[r2SCAN+rVV10 on rescaled PBEsol geometries] elemental ruthenium in No. 194, surface step with line direction [-12-10] on the (10-10) plane, (40-41) vicinal slab, no reconstruction, step height 1 layer, terrace width 16.9 Å, short first interlayer spacing on the terrace, second-lowest-energy step-edge termination (PBEsol), minimum coordination number 6 at Ru (remark: this method missed its lab check; run without spin, though a magnetic state lies lower): energy to form one repeat length of step edge = 739 meV, E_step per unit length = 273.6 meV/Å
[LDA on rescaled PBEsol geometries] cobalt disilicide, open [11-2] step on the (111) surface, C1 (fluorite) structure, non-reconstructed stepped (132) surface, whole Si-Co-Si sandwich outermost, one-layer steps between 7.5 Å terraces, energetically most favourable edge in PBEsol halfway between the chemical potential limits, edge coordination down to 5 at Si, surplus of 1 Si per step period over crystal and terraces (remark: the same calculation in r2SCAN+rVV10 missed its lab check): step-edge formation energy per repeat (Δμ at the centre of the window between the elemental limits) = 1418 meV, E_step per unit length (μ midway between the pure-element limits) = 219.0 meV/Å, ledge energy per edge period in equilibrium with a pure cobalt reservoir = 1880 meV, ledge energy per edge period in equilibrium with a pure silicon reservoir = 957 meV
[RPBE on rescaled PBEsol geometries] ruthenium monoaluminide in No. 221, step (edge ∥ [010]) on the (100) surface (Al termination), unreconstructed single-layer step, vicinal (501) surface, terrace width 14.9 Å, most stable edge termination in PBEsol at mid-range chemical potentials, lowest-coordinated atom 6-fold Al, excess of 0.5 Al atoms per period relative to bulk plus terraces (remark: the same calculation in r2SCAN+rVV10 missed its lab check): step-edge formation energy per repeat (Δμ at the centre of the window between the elemental limits) = 877 meV, E_step per unit length (μ midway between the pure-element limits) = 290.2 meV/Å, ledge energy per edge period in equilibrium with a pure ruthenium reservoir = 1191 meV, ledge energy per edge period in equilibrium with a pure aluminum reservoir = 562 meV
[GGA-PBEsol] metallic rhodium in No. 225, surface step with line direction [011] on the (100) plane, vicinal model: unreconstructed (11 -1 1), single-height steps, terrace width = 14.7 Å (remark: the same calculation in r2SCAN+rVV10 missed its lab check): energy to form one repeat length of step edge = 229 meV, E_step per unit length = 85.9 meV/Å
[GGA-PBEsol] NiAl in Pm-3m, step along [011] on the Al-ended (100) surface, unreconstructed, one layer high, from the vicinal (6 -1 1) surface with terraces 12.2 Å wide, third lowest-energy edge termination in PBEsol at midway chemical potentials, whose least coordinated atom is Al with 4 neighbours, with 1 more Al atom per period than the crystal and its terraces would have (remark: the same calculation in r2SCAN+rVV10 missed its lab check): step-edge formation energy per repeat (Δμ at the centre of the window between the elemental limits) = 1281 meV, E_step per unit length (μ midway between the pure-element limits) = 316.3 meV/Å, ledge energy per edge period in equilibrium with a pure nickel reservoir = 1960 meV, ledge energy per edge period in equilibrium with a pure aluminum reservoir = 601 meV
[RPBE on rescaled PBEsol geometries] tungsten silicide, surface step with line direction [1-11] on the (110) plane, C11b structure, unreconstructed, one layer high, from the vicinal (3 2 -1) surface with terraces 9.8 Å wide, lowest-energy edge termination in PBEsol at midway chemical potentials, whose least coordinated atom is Si with 5 neighbours, stoichiometric (remark: the same calculation in r2SCAN+rVV10 missed its lab check): energy to form one repeat length of step edge = 273 meV, E_step per unit length = 59.7 meV/Å
[r2SCAN+rVV10 on rescaled PBEsol geometries] nickel disilicide, type A step (close-packed edge, {100}-type riser) between (111) terraces, fluorite phase, stoichiometric step one trilayer high, modelled on the unreconstructed (112) vicinal surface with 8.8 Å wide terraces capped by a full Si–Ni–Si trilayer, edge termination favoured by PBEsol at midpoint chemical potentials, minimum coordination 5 at Si (remark: this method missed its lab check): energy to form one repeat length of step edge = 787 meV, E_step per unit length = 207.1 meV/Å
[GGA-PBEsol] titanium(III) nitride in No. 225, close-packed B-type step (triangular microfacet) on the N-terminated (111) surface, one-layer step without reconstruction, taken from a (553) vicinal with 11.2 Å terraces, most stable PBEsol edge at the centre of the chemical potential window, lowest coordination at N (CN 3), 0.67 fewer N per period along the step than bulk and terraces account for (remark: the same calculation in r2SCAN+rVV10 missed its lab check; the unreconstructed terrace may be unstable against steps): step-edge formation energy per repeat (Δμ at the centre of the window between the elemental limits) = -677 meV, E_step per unit length (μ midway between the pure-element limits) = -227.3 meV/Å, ledge energy per edge period in equilibrium with a pure titanium reservoir = -1972 meV, ledge energy per edge period in equilibrium with a pure nitrogen reservoir = 619 meV
[GGA-PBEsol] Mo in Im-3m, step along [1-10] on the (110) surface, unreconstructed, one layer high, from the vicinal (3 3 -2) surface with terraces 4.7 Å wide (remark: the same calculation in r2SCAN+rVV10 missed its lab check): energy to form one repeat length of step edge = 768 meV, E_step per unit length = 173.7 meV/Å
[LDA on rescaled PBEsol geometries] moly disilicide, surface step with line direction [1-11] on the (110) plane, C11b structure, unreconstructed, one layer high, from the vicinal (3 2 -1) surface with terraces 9.8 Å wide, third lowest-energy edge termination in PBEsol at midway chemical potentials, whose least coordinated atom is Mo with 5 neighbours, with 1 fewer Si atom per period than the crystal and its terraces would have (remark: the same calculation in r2SCAN+rVV10 missed its lab check): step-edge formation energy per repeat (Δμ at the centre of the window between the elemental limits) = 1708 meV, E_step per unit length (μ midway between the pure-element limits) = 379.5 meV/Å, ledge energy per edge period in equilibrium with a pure molybdenum reservoir = 1272 meV, ledge energy per edge period in equilibrium with a pure silicon reservoir = 2144 meV
[r2SCAN+rVV10 on rescaled PBEsol geometries] wolfram in No. 229, surface step with line direction [1-11] on the (110) plane, vicinal model: unreconstructed (6 5 -1), single-height steps, terrace width = 14.2 Å (remark: this method missed its lab check): energy to form one repeat length of step edge = 600 meV, E_step per unit length = 218.8 meV/Å
[GGA-PBEsol] copper in No. 225, surface step with line direction [1-10] on the (110) plane, vicinal model: unreconstructed (9 9 -1), single-height steps, terrace width = 16.1 Å (remark: the same calculation in r2SCAN+rVV10 missed its lab check; not converged with the slab's thickness or the k-mesh): energy to form one repeat length of step edge = 4 meV, E_step per unit length = 1.7 meV/Å